crystal; symmetry; system; theory; remark; E_surf [J m⁻²]
TaNiGe; Pnma; (010) surface, 5.6 Å film; r2SCAN+rVV10; -; 2.76
TaO2; P21/c; (001) surface, 7.6 Å film; r²SCAN; -; 1.38
Sr2AgBi; Fm-3m; (110) surface, 14.0 Å film; r²SCAN; -; 0.54
Mg2GeO4; Pbam; (010) surface, 9.0 Å film; MACE-MPA-0 (machine-learned potential); -; 1.17
Ba3Zn4Ge2; C2/m; (110) surface, 4.1 Å film; GGA-PBEsol; -; 0.61
Sc3Ag2Ga4 (001); C2/m; 14.5-Å-thick slab; r²SCAN; -; 1.14
BaRhPt2Ga4 (10-10); R-3m; 6.1-Å-thick slab; BEEF-vdW; doubtful: it includes the strain energy of another functional's geometry; 1.01
PaCl4; I41/amd; (001) surface, 5.6 Å film; MACE-MPA-0 (machine-learned potential); -; 0.08
Ta3W; R-3m; (0001) surface, 5.6 Å film; HSE06; doubtful: it includes the strain energy of another functional's geometry; 3.25
Mg2Sc6N (111); Fm-3m; 15.7-Å-thick slab; MACE-MPA-0 (machine-learned potential); -; 1.07
LaAuGe (11-20); P-6m2; 6.6-Å-thick slab; r2SCAN+SOC; doubtful: it includes the strain energy of another functional's geometry; 1.20
CoPS (010); P21/c; 8.0-Å-thick slab; GGA-PBEsol; -; 1.69